Calculated properties

1. a Si dangling bond (backed by three O) near the interface of nitrided SiO2 on Si(001), 5.9 Å into the amorphous SiO2 from interface 1: HSE06 (remark: one site in one model; one charge is only metastable; this method missed its lab check) energy level above the valence band of silicon for a vertical change of charge state from -1 to 0 0.48 eV, relaxation energy after the vertical transition from charge -1 to 0 1.37 eV, ΔQ (0/-1) 2.5 amu^½ Å
2. interstitial H in the Si4O5N2/Si(001) interface region, 2.4 Å into the Si from interface 1, bonded to 2 Si at charge +1, bonded to 1 Si at charge -1: HSE06 (remark: one site in one model; a metastable level; its depth differs with its charge; this method missed its lab check; includes rebonding) energy level above the valence band of silicon for a vertical change of charge state from -1 to 0 0.37 eV, relaxation energy after the vertical transition from charge -1 to 0 0.34 eV, ΔQ (0/-1) 7.4 amu^½ Å
3. an O vacancy near the interface of HfSiO4 on Si(001), 0.4 Å into the amorphous HfSiO4 from interface 1, the upper (001) face of Si against HfSiO4, at a site bonded to 1 Hf + 1 Si: HSE06 (remark: one site in one model; one charge is only metastable; a lower structure may be missing; this method missed its lab check; includes rebonding) energy level above the valence band of silicon for a vertical change of charge state from +2 to +1 0.82 eV, relaxation energy after the vertical transition from charge +2 to +1 0.85 eV, ΔQ (+2/+1) 9.2 amu^½ Å
4. Si dangling bond (two Si and one O back bonds) near the interface of ZrO2 on Si(001) with a SiO2 interlayer, 0.5 Å into the Si from interface 4, the lower (001) face of Si against SiO2: HSE06 (remark: one site in one model; this method failed its lab check) energy level above the valence band of silicon for a vertical change of charge state from -1 to 0 0.54 eV, relaxation energy after the vertical transition from charge -1 to 0 0.56 eV, ΔQ (0/-1) 3.1 amu^½ Å
5. •Si≡Si3 defect near the HfO2/Si(001) interface, 0.7 Å into the Si from interface 2, the lower (001) face of Si against HfO2: HSE06 (remark: one site in one model; this method failed its lab check; includes rebonding) energy level above the valence band of silicon for a vertical change of charge state from 0 to -1 0.66 eV, relaxation energy after the vertical transition from charge 0 to -1 0.61 eV, ΔQ (0/-1) 6.5 amu^½ Å
6. Si dangling bond back-bonded to two N and one O near the Si2N2O/Si(001) interface, 3.5 Å into the amorphous Si2N2O from interface 1: HSE06 (remark: one site in one model; one charge is only metastable; this method missed its lab check) energy level above the valence band of silicon for a vertical change of charge state from -1 to 0 0.17 eV, relaxation energy after the vertical transition from charge -1 to 0 1.18 eV, ΔQ (0/-1) 2.0 amu^½ Å
7. Si2N• center near the Si3N4/Si(111) interface, 0.8 Å into the amorphous Si3N4 from interface 1: HSE06 (remark: one site in one model; the glass itself may hold the carrier; this method missed its lab check) energy level above the valence band of silicon for a vertical change of charge state from 0 to -1 0.42 eV, relaxation energy after the vertical transition from charge 0 to -1 0.22 eV, ΔQ (0/-1) 1.2 amu^½ Å
8. •Si≡Si3 defect near the Al2O3/Si(001) interface, 0.6 Å into the Si from interface 2, the lower (001) face of Si against Al2O3: HSE06 (remark: one site in one model; this method failed its lab check) energy level above the valence band of silicon for a vertical change of charge state from +1 to 0 0.36 eV, relaxation energy after the vertical transition from charge +1 to 0 0.34 eV, ΔQ (+1/0) 2.9 amu^½ Å